First-principles data

Formula	Case	Theory	Remark	Result
AbA BcB-stacked Janus bilayer WSSe (Se-W-S/S-W-Se)	4 GPa out-of-plane compression, bottom-to-top site notation, anions capitalized	rev-vdW-DF2	not checked against measurements; sensitive to the choice of valence shells	interlayer spacing d (between the facing atomic planes) 2.691 Å
a bilayer of H-WSTe (S-W-Te from the bottom) on H-WSTe (Te-W-S from the bottom) in AbA BcB stacking	sites lettered from the bottom, anions in capitals	r2SCAN+rVV10	not checked against measurements	interlayer spacing d (between the facing atomic planes) 3.031 Å; potential step (top vacuum minus bottom vacuum) -76.9 mV; rigid-layer shear (C) mode frequency 14.9 cm^-1; interlayer breathing mode of rigid layers 26.2 cm^-1; VB splitting at K (top two bands) 78 meV; average electrostatic potential at the top-layer atoms relative to the bottom-layer atoms -76.5 mV
a bilayer of GaSe-type Ga2SeTe (Se-Ga-Ga-Te from the bottom) on SnSe2 in AbC AbbA stacking	sites lettered from the bottom, anions in capitals, strained to a common lattice	rev-vdW-DF2	not checked against measurements; rough, as the gap is nearly or fully closed; sensitive to the choice of valence shells	interlayer spacing d (between the facing atomic planes) 2.991 Å
bilayer of GaSe-type GaInS2 (S-In-Ga-S from the bottom) on GaSe in AbbA BaaB stacking	stacking listed bottom to top, anions in uppercase, layers strained to a common in-plane lattice constant	optB86b-vdW	not checked against measurements; sensitive to the choice of valence shells	interlayer spacing d (between the facing atomic planes) 3.137 Å